{"compound": "(100) BaSrZrSnO₆ surface", "space_group": "P4/nmm", "method": "r2SCAN+rVV10", "surface energy [J/m²]": 1.55}
{"compound": "otavite (cadmium carbonate)", "space_group": "R3̄c", "method": "r2SCAN meta-GGA", "shear modulus [GPa]": 36, "Young's modulus [GPa]": 97}